1. C₂₀H₈Cl₄N₂ (P2₁/c), at 3 GPa: r²SCAN+D3(BJ) (remark: without LO-TO splitting) highest-frequency Γ mode without LO–TO splitting 3258 cm^-1
2. CaTl₂Po₄ (I4/mmm): PET-MAD-S 1.6 (machine-learned potential) (remark: without LO-TO splitting) highest-frequency Γ mode without LO–TO splitting 90 cm^-1
3. Cu₅AgSe (P4/mmm): DFT (PBEsol) (remark: without LO-TO splitting) highest-frequency Γ mode without LO–TO splitting 222 cm^-1
4. Sr₃Zn₄Si₂ (C2/m): SevenNet-0 (machine-learned potential) (remark: without LO-TO splitting) highest-frequency Γ mode without LO–TO splitting 245 cm^-1
5. NbIr₂Ni (Cmcm): MACE-MPA-0 (machine-learned potential) (remark: without LO-TO splitting) highest-frequency Γ mode without LO–TO splitting 225 cm^-1
6. CrNi₃ (Pmmn): PET-OMat-S (machine-learned potential) (remark: without LO-TO splitting) highest-frequency Γ mode without LO–TO splitting 293 cm^-1
7. Mn₂NiSn (P4/mmm): MACE-MPA-0 (machine-learned potential) (remark: without LO-TO splitting) highest-frequency Γ mode without LO–TO splitting 241 cm^-1
8. Sb₂GaPAs₂ (Imm2), on the lattice of In2GaPAs2: MACE-MPA-0 (machine-learned potential) (remark: without LO-TO splitting) highest-frequency Γ mode without LO–TO splitting 318 cm^-1
9. CrRh (R3̄m): vdW-DF3-opt2 (remark: not the ground state; doubtful; without LO-TO splitting) highest-frequency Γ mode without LO–TO splitting 199 cm^-1
10. Ru₇Sn₃ (C2/m): DFT (PBEsol) (remark: without LO-TO splitting) highest-frequency Γ mode without LO–TO splitting 247 cm^-1
11. Cd₅Hg₃S₈ (P3m1): PET-OMat-S+D3(BJ) (machine-learned potential) (remark: without LO-TO splitting) highest-frequency Γ mode without LO–TO splitting 293 cm^-1
12. Hg₂Pt₂Ga (C2/c): PET-OMat-S (machine-learned potential) (remark: without LO-TO splitting) highest-frequency Γ mode without LO–TO splitting 281 cm^-1
13. Ge₆H₁₆O₄P₂ (P1̄): rVV10 (remark: without LO-TO splitting) highest-frequency Γ mode without LO–TO splitting 3135 cm^-1
14. Fe2CoPt3 (P2/m): PET-OMat-S (machine-learned potential) (remark: without LO-TO splitting) highest-frequency Γ mode without LO–TO splitting 235 cm^-1
15. CsAg₂Br₃ (Cmcm): SevenNet-0 (machine-learned potential) (remark: without LO-TO splitting) highest-frequency Γ mode without LO–TO splitting 159 cm^-1
16. Ta₄Pd (I4/m): BEEF-vdW (remark: without LO-TO splitting) highest-frequency Γ mode without LO–TO splitting 175 cm^-1
17. ScPd₂Al₃ (P6/mmm): PET-OMat-S (machine-learned potential) (remark: without LO-TO splitting) highest-frequency Γ mode without LO–TO splitting 482 cm^-1
18. Ga₇N₃As₄ (R3m): MACE-MPA-0 (machine-learned potential) (remark: without LO-TO splitting) highest-frequency Γ mode without LO–TO splitting 584 cm^-1
19. matlockite-type BaFBr (P4/nmm): DFT (PBEsol) (remark: without LO-TO splitting) highest-frequency Γ mode without LO–TO splitting 262 cm^-1
20. BaHgGe (P63/mmc): DFT (PBEsol) (remark: without LO-TO splitting) highest-frequency Γ mode without LO–TO splitting 169 cm^-1
21. Ta₂Ge₃ (C2/m): MACE-MPA-0 (machine-learned potential) (remark: without LO-TO splitting) highest-frequency Γ mode without LO–TO splitting 246 cm^-1
22. TiPtAu (I4mm): SevenNet-0 (machine-learned potential) (remark: without LO-TO splitting) highest-frequency Γ mode without LO–TO splitting 163 cm^-1
23. Zn₆SSe₂Te₃ (Pm): PET-OMat-S (machine-learned potential) (remark: without LO-TO splitting) highest-frequency Γ mode without LO–TO splitting 269 cm^-1
24. Ga₅N₂PAs₂ (R3m): PET-MAD-S 1.6 (machine-learned potential) (remark: without LO-TO splitting) highest-frequency Γ mode without LO–TO splitting 632 cm^-1
25. CoPt₂In₃ (P3̄m1): PET-OMat-S (machine-learned potential) (remark: without LO-TO splitting) highest-frequency Γ mode without LO–TO splitting 151 cm^-1
26. CoPtNi₅ (R3m): MACE-MPA-0 (machine-learned potential) (remark: without LO-TO splitting) highest-frequency Γ mode without LO–TO splitting 267 cm^-1
27. Hf3AuN (Pm-3m): PET-OMat-S (machine-learned potential) (remark: without LO-TO splitting) highest-frequency Γ mode without LO–TO splitting 570 cm^-1
28. WAgCoCu (F-43m): MACE-MPA-0 (machine-learned potential) (remark: without LO-TO splitting) highest-frequency Γ mode without LO–TO splitting 187 cm^-1
29. Nb3PdO8 (Cm): SevenNet-0 (machine-learned potential) (remark: without LO-TO splitting) highest-frequency Γ mode without LO–TO splitting 917 cm^-1
30. Pt₅Ni₄Au (P4/mmm): PET-OMat-S (machine-learned potential) (remark: without LO-TO splitting) highest-frequency Γ mode without LO–TO splitting 235 cm^-1
31. ScAgTeSe (P2/m): PET-MAD-S 1.6 (machine-learned potential) (remark: without LO-TO splitting) highest-frequency Γ mode without LO–TO splitting 246 cm^-1
32. Y₂Pt₃PdZn₂ (P3m1): PET-OMAD-S (machine-learned potential) (remark: without LO-TO splitting) highest-frequency Γ mode without LO–TO splitting 195 cm^-1